Simulation summary

Hg2InAlCl4 [Cm] was studied in PBEsol, where its transverse speed of sound in a polycrystal equals 0.879 km/s and its elastic Debye temperature equals 94.57 K. Within PBEsol, Au2ZnGeTe2Se2 [P1, triclinic] is found to have a transverse speed of sound in a polycrystal of 1.081 km/s and an elastic Debye temperature of 122.3 K. Na2Ni2PdSe4 [C2/m, monoclinic] was studied in PBEsol, where its transverse speed of sound in a polycrystal equals 1.309 km/s and its elastic Debye temperature equals 160.4 K. B3 MgS was studied in PBEsol, where its transverse speed of sound in a polycrystal equals 2.971 km/s and its elastic Debye temperature equals 352.5 K. Rb2Cd2SnTe4 [C2/m, monoclinic] was studied in PBEsol, where its transverse speed of sound in a polycrystal equals 1.483 km/s and its elastic Debye temperature equals 149.9 K. Within PET-OMat-S (machine-learned potential), CoPd2Ni3As3 [Amm2] is found to have a transverse speed of sound in a polycrystal of 1.991 km/s and an elastic Debye temperature of 281.8 K. Within LC-ωPBE+SOC, KTlPdCl3Br [Pm] is found to have a transverse speed of sound in a polycrystal of 1.344 km/s and an elastic Debye temperature of 140.3 K. RuRh2Zn [Cmmm, orthorhombic] was studied in PBEsol, where its transverse speed of sound in a polycrystal equals 3.034 km/s and its elastic Debye temperature equals 425.6 K. Co9Cu2Pd [Immm] was studied in MACE-MPA-0 (machine-learned potential), where its transverse speed of sound in a polycrystal equals 3.098 km/s and its elastic Debye temperature equals 455.1 K. Within r²SCAN, Rb4SnGe3Sb2Bi2 [Cm] is found to have a transverse speed of sound in a polycrystal of 1.725 km/s and an elastic Debye temperature of 171.9 K. Within SevenNet-l3i5 (machine-learned potential), Fe6AlGaGe4 [Immm, orthorhombic] is found to have a transverse speed of sound in a polycrystal of 2.918 km/s and an elastic Debye temperature of 397.2 K. Within PBEsol, CrMoCo8 [P4/m, tetragonal] (remark: doubtful) is found to have a transverse speed of sound in a polycrystal of 3.612 km/s and an elastic Debye temperature of 543.2 K. Within MACE-MPA-0 (machine-learned potential), CrW2Ni9 [P-3m1, trigonal] is found to have a transverse speed of sound in a polycrystal of 2.603 km/s and an elastic Debye temperature of 381.4 K. Within PET-OMat-S (machine-learned potential), CaGaAlSe2S2 [P2_1, monoclinic] is found to have a transverse speed of sound in a polycrystal of 1.832 km/s and an elastic Debye temperature of 210.5 K. Zn3CdS2Se2 [Cm] was studied in PET-OMat-S (machine-learned potential), where its transverse speed of sound in a polycrystal equals 2.289 km/s and its elastic Debye temperature equals 266.8 K. Sc4AsP2Bi [P2/m, monoclinic] was studied in PBEsol, where its transverse speed of sound in a polycrystal equals 3.022 km/s and its elastic Debye temperature equals 366.6 K. La4Zn4AsP3 [Imm2] was studied in PET-OMat-S (machine-learned potential), where its transverse speed of sound in a polycrystal equals 2.828 km/s and its elastic Debye temperature equals 334.8 K. Sc6AlSnC2 [Fm-3m] was studied in PET-OMAD-S (machine-learned potential), where its transverse speed of sound in a polycrystal equals 4.596 km/s and its elastic Debye temperature equals 575.5 K. Within PBEsol, Li6SbAs [P-6m2, hexagonal] (periodic 1/1 multilayer) is found to have a transverse speed of sound in a polycrystal of 3.088 km/s and an elastic Debye temperature of 389.8 K. Within r²SCAN, In5P2As3 [I-4m2, tetragonal] is found to have a transverse speed of sound in a polycrystal of 2.441 km/s and an elastic Debye temperature of 268.9 K. Zn8Sn3GeO16 [Cm] was studied in MACE-MPA-0 (machine-learned potential), where its transverse speed of sound in a polycrystal equals 2.723 km/s and its elastic Debye temperature equals 399.8 K. Sr2Ag8ZnHg [P-6m2, hexagonal] was studied in PBEsol, where its transverse speed of sound in a polycrystal equals 1.813 km/s and its elastic Debye temperature equals 219.6 K. La6As3PSe2 [C2, monoclinic] was studied in SevenNet-0 (machine-learned potential), where its transverse speed of sound in a polycrystal equals 2.117 km/s and its elastic Debye temperature equals 230.1 K. FeRhSi2 [P4/mmm] was studied in HSE06, where its transverse speed of sound in a polycrystal equals 2.321 km/s and its elastic Debye temperature equals 343.2 K. Within MACE-MPA-0 (machine-learned potential), Mg3Zn3SSe2Te3 [Pm, monoclinic] is found to have a transverse speed of sound in a polycrystal of 2.105 km/s and an elastic Debye temperature of 231.2 K. BaEu4Cd [P4/mmm] was studied in PBEsol, where its transverse speed of sound in a polycrystal equals 1.351 km/s and its elastic Debye temperature equals 133.2 K. Within PBEsol, K2SnHfTe2Se2 [P2/m, monoclinic] is found to have a transverse speed of sound in a polycrystal of 1.972 km/s and an elastic Debye temperature of 208.2 K. Within PBEsol, CaGa2Se4 [Cccm] is found to have a transverse speed of sound in a polycrystal of 2.144 km/s and an elastic Debye temperature of 244.2 K. Mg3BeSe4 [P-43m] was studied in PET-OMAD-S (machine-learned potential), where its transverse speed of sound in a polycrystal equals 2.415 km/s and its elastic Debye temperature equals 281.1 K. Fe6InPb5 [Imm2] was studied in PET-OMat-S (machine-learned potential), where its transverse speed of sound in a polycrystal equals 1.623 km/s and its elastic Debye temperature equals 199.9 K. TiRhNiCu [Pmmm] was studied in PBEsol, where its transverse speed of sound in a polycrystal equals 3.336 km/s and its elastic Debye temperature equals 478.7 K. HgP2 [Pna21] was studied in r²SCAN, where its transverse speed of sound in a polycrystal equals 2.292 km/s and its elastic Debye temperature equals 267.0 K.